Within r²SCAN, Mn3Co4Ge(114) surface (I4/mmm) is found to have a WF of 4.43 eV.

Mg4CdTl3(104) surface (P4/mmm) was studied in r²SCAN, where its WF equals 3.85 eV.